Calculated properties

compound, symmetry, case, theory, remark, result
Cd2MgS4Zn, No. 160, -, DFT (r2SCAN), -, cell length a 4.022 Å; lattice parameter c 39.77 Å
Au8CuGe2, No. 12, "Cu_Ge^0, 33 atoms per supercell, pure elements as reference", PET-MAD-S 1.6 (machine-learned potential), -, formation enthalpy -0.24 eV
CaF8Zn3, No. 8, "V_Zn^0 (site 1 of 3), 36-atom simulation cell", DFT (r2SCAN), doubtful: two programs disagree under PBEsol, total spin moment ms of the cell 2 Bohr magnetons
Pb2SeSn2Te3, No. 8, -, DFT (r2SCAN), -, median ħω of optical transitions 1.920 eV
KLi6O6Ta, No. 166, "V_K^0, 56 atoms per supercell, pure elements as reference", DFT (r2SCAN), -, formation enthalpy 3.58 eV
Ta3GeSi5, C2, "(001) surface, 6.6 Å film", DFT (r2SCAN), -, vacuum work function 4.24 eV
NpSi, No. 63, "(001) surface, 10.2 Å thin film", hybrid DFT (HSE06), doubtful: it includes the strain energy of another functional's geometry, surface energy 1.29 J m-2
MgPd4Sn2Sr, No. 166, "(11-20) surface, 4.5 Å thin film", DFT-PBEsol, -, vacuum work function 3.85 eV